1. rock-salt mercury telluride [Fm-3m]: PBEsol+SOC DOS near EF (about ±0.2 eV) 0.545 states/eV per atom, average vF 8.260 10⁵ m/s